Q: What does RPBE//r2SCAN+rVV10 give for (111)-oriented bixbyite-phase In2O3 with HBr adsorbed on its previously bare surface at an areal density of 10.1 nm⁻² (surface area of 1.78 nm² per cell) (remark: a rebuilt layer, which a real surface needn't reach)?
A: The shift of the vacuum level from the unmodified surface, relative to the potential deep in the slab is 1.65 eV.

Task: estimate the r2SCAN+rVV10 result for initially bare GaN(10-10), after replacing 4.1 N per nm² by 3 Cl each (0.99 nm² cell) (remark: a rebuilt layer, which a real surface needn't reach).
Answer: shift of the vacuum level from the unmodified surface, relative to the potential deep in the slab 1.57 eV

Task: estimate the HSE06//r2SCAN+rVV10 result for originally adsorbate-free β-Si3N4(10-10) with 3.0 × 10¹⁴ N atoms/cm² each replaced by 3 F (surface area of 1.32 nm² per cell) (remark: a rebuilt layer, which a real surface needn't reach).
Answer: shift of the vacuum level from the unmodified surface, relative to the potential deep in the slab 0.85 eV

Task: estimate the RPBE//r2SCAN+rVV10 result for the (-111) surface of monoclinic ZrO2, bare at first, after ligand exchange of 3.0 O per nm² at a ratio of 2 F per O (surface area of 1.33 nm² per cell).
Answer: shift of the vacuum level from the unmodified surface, relative to the potential deep in the slab 0.57 eV